crystal; symmetry; case; functional; remark; result
AuCu2Zn(100) slab; No. 139; 7.5 Å thin film; rMS-RPBEl; doubtful: the k-mesh, or the interpolation on it, may be too coarse; N(E) within ~0.2 eV of EF 0.312 states/eV per atom
Ca2LaRuO6; No. 148; -; r2SCAN meta-GGA; -; "strong optical absorption onset E_onset at 10 μm⁻¹ 2.345 eV; reflectivity R(λ = 589 nm) 23.24 %; index of refraction at 589 nm 2.858; optical constant k at λ = 589 nm 0.090; index of refraction at 193 nm 2.260; optical constant k at λ = 193 nm 1.036"
ScZnIn; No. 186; neutral Va(Sc), 36-atom host supercell, chemical potentials taken from the elemental phases; r2SCAN meta-GGA; -; formation energy E_f 2.70 eV
Pb5Sn2Se2Te5; No. 8; Ga(Sn) (next to 3 Se and 3 Te), site fraction 1/6; DFT (PBEsol); -; substitutional energy 0.65 eV